[ωB97M-V/SMD//B3LYP-D4 with no outer waters] aqueous conversion of [Ge(H2SiO4)(OH)4]²⁻ (trigonal bipyramidal, singlet, ligand bound by 1 O, protonated at O ×2) to [GeO(H2SiO4)(OH)2]²⁻ (tetrahedral, singlet, ligand bound by 1 O, protonated at O ×2), balanced by liquid water; ligand, in any protonation state: silicate (remark: not checked against measurements): standard Gibbs free energy change at 25 °C = 10.7 kJ mol⁻¹
[GGA-PBEsol] structurally amorphous PtAl, melt-quench model (remark: a learned potential made the glass): typical d_NN(Al–Al) = 2.78 Å, representative nearest-Pt distance for Al atoms = 2.49 Å, typical d_NN(Pt–Pt) = 2.78 Å
[r²SCAN] tetragonal (P42/nmc) Hf0.5Zr0.5O2 co-doped with Y on 3.12% and Gd on 3.12% of the cation sites, with compensating vacancies on 1.56% of the O sites, fully relaxed, single Hf15Zr15YGdO63 SQS (remark: the same calculation in r2SCAN+rVV10 missed its lab check): mean strain-clamped static permittivity, electronic plus ionic = 61.0, smallest principal value of ε_r^S (static) = 20.6, second-largest principal static permittivity at constant strain = 71.4, largest principal static relative permittivity ε^S = 91.0
[LC-ωPBE-D3(BJ)/SMD//B3LYP-D4 with no outer waters and a literature proton hydration energy] ligand exchange [TiO(SO4)(H2O)4] + HSO4⁻ + H⁺ → [Ti(SO4)2(H2O)4] + H2O in water, ligand, in any protonation state: sulfate (remark: not checked against measurements, and ωB97M-V/SMD's mean absolute error on binding constants is 8.1 log units): decimal logarithm of the equilibrium constant K at 25 °C = -6.6
[r²SCAN with a full core hole] amorphous In-Ga-Zn-O (In:Ga:Zn = 1:1:2), O atom (neighbours Ga at 1.82 Å (which has 4 O), Zn at 1.89 Å (3 O), In at 2.11 Å (6 O)), pristine structure from quench run 4, 1 eV line broadening, absolute energy scale set by the measured peak of ZnO (remark: such values missed their lab check; a learned potential made the glass): oxygen K-edge photoabsorption onset (defined by σ reaching 0.25 Mb) = 531.95 eV, spectral centroid E_c of the oxygen K-edge absorption in the range 528 to 548 eV = 538.72 eV, energy of the 1st of 3 peaks in the oxygen K-edge X-ray absorption spectrum = 533.7 eV, absorption peak position E_peak at the O K edge (peak 2 of 3) = 537.0 eV, E_peak (O K-edge absorption, peak 3 of 3) = 539.3 eV
[r²SCAN] dipalladium silicide (Pd2Si) (P-62m, hexagonal), O interstitial, oxygen in its most stable position, adjacent to 2 Si, with off-site displacement of host Si: ħω_min of the three O normal modes (frozen host) = 21 meV, second-lowest of the three local vibrational mode energies of O (host atoms fixed) = 23 meV, energy of the highest of the three local vibrational modes of O in a frozen host lattice = 90 meV
[transition-state theory on rev-vdW-DF2//r²SCAN+rVV10] silanol-terminated alpha-quartz SiO2 (0001) surface, 9.7 OH nm⁻², all geminal, etch step (*O)2Si(OH)2 + COF2(g) → (*O)2SiF(OH) + COF(OH)(g) (COF2 replacing OH), 1.44 nm² surface cell (remark: r2SCAN+rVV10 missed its lab check on barriers): log10 of the pseudo-first-order rate constant in s⁻¹ per free site, from the gas at 1 Torr and 25 °C = -12.8, log10 of the pseudo-first-order rate constant in s⁻¹ per free site, from the gas at 1 Torr and 250 °C = -7.3, log10 of the pseudo-first-order rate constant in s⁻¹ per free site, from the gas at 1 Torr and 600 °C = -4.2, log10 k (k in s⁻¹) at 25 °C, starting from the adsorbed state = -5.4, log10 k (k in s⁻¹) at 250 °C, starting from the adsorbed state = 1.3
[HSE] missing Si atom near the interface of SiO2 with Si(001) (model 3), site with 4 bonded Si neighbours, 4.8 Å into Si from interface 2 (remark: one site in one model; a nearby site is lower; a lower state of another sort isn't counted; the defect moves or rebonds away from this site; this method missed its lab check; includes rebonding): vertical trap level E_T − E_V(Si) for charge 0 → -1 = 1.12 eV, structural relaxation energy after vertical charging, q = 0 to q = -1 = 0.64 eV, vertical trap level E_T − E_V(Si) for charge -1 → 0 = 0.55 eV, ΔQ (0/-1) = 10.0 amu^½ Å
[ωB97M-V//ωB97X-D3(BJ)] gas-phase dissociation 4-MeOC6H4NH2⁺ → C6H6NO⁺ (SMILES Nc1ccc([O])cc1) + CH3, parent molecule: 4-methoxyaniline (remark: not checked against measurements): dissociation energy D_0 = 2.52 eV
[optB88-vdW on rev-vdW-DF2 geometries] clean Ru(0001), ordered monolayer of the phosphonic acid C8H19O3P (R-PO(OH)2 → RPO3H* + ½ H2, R = octyl), 3.17 × 10¹⁴ molecules/cm², 1 per cell (remark: this kind of calculation missed its lab check; such changes were mostly too negative; noisy by about 0.05 eV): ΔWF upon coating = -2.07 eV
[ωB97M-V//r²SCAN+rVV10] amorphous Al2O3 with 7.2 OH/nm², reaction Mo(cht)(CO)3 → Mo(cht)(CO)2* + CO (Mo(cht)(CO)3 = tricarbonyl(cycloheptatriene)molybdenum) at a full inhibitor layer of (dimethylamino)trimethylsilane (bound by SiMe3(NMe2) + H* → SiC3H9* + C2H7N; 2.7 per nm²), 1.11 nm² supercell (remark: not checked against measurements; a spectator ligand has slipped on or left its metal; one patch of a glass that a learned potential made; the slab has a lower form): ΔE‡ relative to the separated reactants = 1.24 eV, activation energy from the adsorbed state = 2.13 eV, transition-state destabilization by the inhibitor (positive if raised), inhibited minus uninhibited surface at their respective best sites = 1.06 eV, E(adsorbed products) − E(separated reactants) = 0.79 eV, energy of the separated products relative to the separated reactants = 0.80 eV
[RPBE on r²SCAN+rVV10 geometries] wurtzite Al0.67Sc0.33N(0001) film sandwiched between two Al(111) electrodes under short-circuit boundary conditions, 8 cation planes thick, ordered alloy with zigzag chains of the rarer cation, fcc Al strained to fit the film, abrupt single-domain model, with 1/3 F added for each outermost cation at its top interface, polarized toward the top interface (remark: not checked against measurements; an electrode reconstructed; an electrode reconstructed in the reference capacitor): Φ_n(top interface) − Φ_n(stoichiometric top interface) = -0.41 eV
[HSE06 on r²SCAN geometries] carborundum (SiC) (P6_3mc, hexagonal), (0001) ESF (remark: not checked against measurements): fault energy per unit area = -39.0 mJ/m²
[RPBE//r²SCAN+rVV10] Si(111):H with one H per top Si, etch step (*Si)3SiH + H2O(g) → (*Si)3Si(OH) + H2(g) (H2O replacing H), 1.15 nm² surface cell (remark: not checked against measurements): pre-reaction adsorption energy, negative for a bound state = 0.05 eV, net reaction energy including product desorption, relative to the separated reactants = -0.38 eV, energy of reaction from the isolated reactants to the adsorbed products, without desorption = -0.38 eV, energy to desorb the gaseous product = 0.01 eV
[ωB97M-V/C-PCM//B3LYP-D4] aqueous cleavage of the Ga-O bond of Ga(OH)2(H2O)-OGa(OH)2(H2O) (a cluster model of Ga2O3) by oxalic acid, explicit solvation by 3 further H2O, 1 mol dm⁻³ etchant, mechanism in which the metal first coordinates the new ligand (remark: this method missed its lab check; the change with temperature is unreliable; the metal has fewer neighbors than in many solids, so may react far more easily than its film; the metal may hold too few waters; ωB97M-V's barriers on metals are below measured ones; forms with a further bridge, which can be much lower, were left out): log10 of the Eyring rate constant per bond (s⁻¹) at 80 °C and 1 M etchant = 3.3
[HSE] β-gallium sesquioxide (C2/m, monoclinic), N-C pair (N_{O}–C_{O}), charge 0, spin 1/2, on the O site with 3 Ga at a mean 1.87 Å and the O site with 3 Ga at a mean 1.87 Å, about Cs symmetry, nucleus: N with 1 C at 1.43 Å and 3 Ga at 1.97 to 2.06 Å, part of the defect, 1.43 Å from the atom with the most spin (remark: this charge is never the stable one): ¹⁴N isotropic hyperfine coupling constant = 3.18 MHz, dipolar hyperfine coupling T of ¹⁴N (A∥ = A_iso + 2T) = 7.87 MHz, integrated spin magnetization in the atom's Voronoi volume = 0.145 electrons, PAW-sphere s spin population of the atom = 0.003 electrons, net p-electron spin within the atom's projector augmented-wave sphere = 0.091 electrons
[ωB97M-V//ωB97X-D3(BJ)] the gas-phase ion-pair formation e⁻ + HfCl3(NCO) → HfCl3⁺ + NCO⁻ + e⁻ (remark: not checked against measurements): reaction threshold energy from thermochemistry at 0 K = 9.72 eV
[ωB97M-V/SMD//B3LYP-D4 with 12 explicit outer waters] the aqueous equilibrium [Pd(C2H3N3)(H2O)3]²⁺ ⇌ [Pd(C2H3N3)(OH)(H2O)2]⁺ + H⁺, ligand, in any protonation state: 1,2,4-triazole (remark: this method missed its lab check; the method's mean absolute error on like measurements is 1.6 log units): pK_a at 25 °C = 4.8, ΔG° of reaction at 25 °C = 27.5 kJ mol⁻¹
[rev-vdW-DF2] bare TiN(100), ordered monolayer of the phosphonic acid C12H27O3P (R-PO(OH)2 → RPO3H* + ½ H2, R = dodecyl), 4.48 molecules per nm², 2 per cell (remark: this kind of calculation missed its lab check; such tilts were far too large): mean chain tilt from the substrate normal = 39.5 degrees
[LAK ΔSCF on r²SCAN geometries] amorphous In-Ga-Zn oxide (In:Ga:Zn = 5:1:6), O atom (neighbours Zn at 2.05 Å (which has 5 O), In at 2.12 Å (5 O), In at 2.17 Å (5 O), Zn at 2.19 Å (4 O); 2.44 Å from the defect) at an O vacancy holding two H (charge 0; as two H on metals; the missing O was bonded to 1 In and 3 Zn; nearest metals Zn at 1.9 Å, Zn at 1.9 Å, In at 2.1 Å, Zn at 2.2 Å and In at 3.6 Å) (remark: not checked against measurements; a learned potential made the glass): O 1s core-level binding energy shift relative to the O average in the defect-free film = -0.06 eV
[rev-vdW-DF2//r²SCAN+rVV10] amorphous TiO2 with 4.1 OH/nm², (benzene)(1,3-cyclohexadiene)ruthenium adsorbed, 1.46 nm² supercell (remark: not checked against measurements; one patch of a glass that a learned potential made): adsorption energy for molecular (undissociated) adsorption, negative if favorable = -0.97 eV
[r²SCAN+rVV10] vacuum-separated ZrO2 (001) slab containing 6 cation planes and constructed from the non-centrosymmetric orthorhombic structure (space group Pca2_1), c is the polar axis, F⁻ adsorption on the positive side and F-for-O substitution on the negative side, each at 2 per 27 Å², sides assigned from the as-cleaved polarization (remark: not checked against measurements; the film left that phase as it relaxed, and what it became depends on the search): mean d(M–F_2c) at the P⁻ surface = 2.15 Å, Bader charge averaged over F atoms bound to 2 cations on the face with negative polarization charge = -0.76 e, mean d(M–O_2c) at the P⁻ surface = 1.97 Å, Bader charge averaged over O atoms bound to 2 cations on the face with negative polarization charge = -1.23 e, mean d(M–O_3c) at the P⁻ surface = 2.11 Å, Bader charge averaged over O atoms bound to 3 cations on the face with negative polarization charge = -1.31 e
[r²SCAN-D4/SMD//B3LYP-D4 with 12 explicit outer waters] aqueous-phase conversion of [SnCl3(OH)(H2O)2] to [SnCl4(H2O)2] with uptake of Cl⁻ and H⁺ and release of H2O (remark: not checked against measurements, and ωB97M-V/SMD's mean absolute error on binding constants is 1.8 log units): decimal logarithm of the equilibrium constant K at 25 °C = -1.2
[RPBE//rev-vdW-DF2] surface reaction CuI(ads) + B(ads) → Cu(ads) + BI(ads) on Cu(111) (remark: the saddle is only one stage's, and another may be higher; a lower minimum lies just before the saddle; DFT didn't follow the whole path; the top lies below the separated reactants or products): activation energy E_a (reference: reactants adsorbed separately) = -0.50 eV
[PBEsol ΔSCF on r²SCAN+rVV10 geometries] pristine NiSi(010) in the Pnma setting with b as the smallest lattice parameter, surface Ni atom (bonded to 5 Si, and to N of the adsorbate; 1.7 Å below the adsorbate-free surface's top heavy atom) beside reacted NO (split into N (on Ni and Si) and O (on Si)), adsorption density 0.89 nm⁻² (remark: its lab check passed, but had no case like this; the thin slab distorts; the surface is metastable, as it has a lower form; other products may be lower): Ni 2p3/2 chemical shift referenced to the substrate's own Ni 2p3/2 line = -0.46 eV
[HSE06 (relaxed in HSE06)] one Cl atom replacing one O atom in a-InGaZnO4 at a reduced density of 5.24 g/cm³, O site, bond lengths before defect formation: 1.82 Å to Ga, 1.90 Å to Zn, 2.11 Å to In, ε_F at CBM, vs. ½Cl2 and ½O2 (remark: a learned potential made the glass; not checked against measurements; one site in one model): charged-state formation energy (q = +1) = 1.80 eV
[r²SCAN+rVV10] clean W(110), reaction [C5H7O2]* + MoCl5 → Cl* + [C5H7O2]MoCl4* at a full inhibitor layer of acetylacetone (enol) (bound by Hacac → C5H7O2* + ½ H2; 2.7 per nm²), 1.48 nm² supercell (remark: not checked against measurements; other bonds change too): E(adsorbed products) − E(separated reactants) = -2.00 eV
[r²SCAN+rVV10] clean Rh(111), surface Rh atom (bonded to 9 Rh, and to Al of the adsorbate; level with the adsorbate-free surface's top heavy atom) beside intact adsorbed AlMe2Cl, adsorption density 1.01 nm⁻² (remark: partly dissociated, with a bond stretched by over 18%; at best metastable, as a reacted form is lower): shortest Rh–Rh bond length = 2.63 Å, longest Rh–Rh bond length = 2.79 Å, rhodium–aluminum bond distance to the adsorbate = 2.46 Å
[r²SCAN] moly disilicide (MoSi2) (I4/mmm, tetragonal), suspended (001)-oriented film, 0.78 nm in thickness,, atomic layers: 6, termination: Si on Mo (both surfaces), as-cut outer layer spacing: 1.29 Å, adsorbate: Cl (ordered, top surface), coverage: 9.7 atoms/nm², temperature: 300 K, current direction: [010] (remark: not checked against measurements; the adsorbed atoms are so close that they probably repel and overlap; for the clean film: very sensitive to the Fermi level): G_bal/G_bal,clean along the same crystal direction = 1.56
[LAK + Landauer transport] interstitial N at the Σ9 (221)[1-10] symmetric tilt grain boundary in CsCl-type NiAl, 1.35 solute atoms per nm² (remark: the same calculation in r2SCAN missed its lab check on pure metals' clean boundaries; a lower structure may exist; may not be converged): impurity-induced excess boundary resistance (resistance × area) = 0.15 fΩ m², ASR (area-specific resistance) = 1.32 fΩ m², mean electron reflection probability = 58.4 %, ballistic Landauer conductance per unit area = 0.4406 ×10¹⁵ S/m²
[r²SCAN] zinc blende ZnO co-doped with 4.17% Li and 4.17% Ga on the cation sites, fully relaxed, single Zn44Li2Ga2O48 SQS (remark: not checked against measurements): total energy difference with respect to the wurtzite phase = 25.7 meV per formula unit
[r²SCAN+rVV10] GaN(0001), with OH on three in four of the top Ga atoms and H2O on the rest, reaction O-H* + Hf(NMe2)4 → O-Hf(NMe2)3* + HNMe2 (first ligand exchange), 1.05 nm² surface cell (remark: the polar slab has an unscreened field): R(H-N) in the transition-state geometry, new bond = 1.42 Å, R(Hf-O) in the transition-state geometry, new bond = 2.28 Å, transition-state interatomic distance of the O–H bond broken in the reaction = 1.15 Å, transition-state interatomic distance of the Hf–N bond broken in the reaction = 2.16 Å, lower bound on the size of the imaginary frequency along the reaction coordinate at the TS = 884 cm⁻¹